Computed values

When Ge diffusion along the Σ11 (113)[1-10] symmetric tilt grain boundary in fcc Ir is calculated with r2SCAN meta-GGA (remark: this method missed its lab check), the segregation energy from the Ir lattice interior, most stable bulk site as reference (negative = stable segregation) is -0.57 eV.